With DFT-PBE, we obtain for inverse spinel Fe3O4 ((001) biaxial strain, ε = +1.6%) (remark: doubtful: the average over energy may be far from the value at the Fermi level itself, and can even change the other way) a spin polarisation near the Fermi level of -70.40 %.
Calculations on Sr3Co2O5Br2 [I4/mmm, No. 139] with DFT-PBEsol yield a spin polarisation near the Fermi level of -65.34 %.